First-principles data

compound, space group, theory, ΔEf [eV atom⁻¹]
Zn3BeS4, #215, DFT-PBEsol, -0.87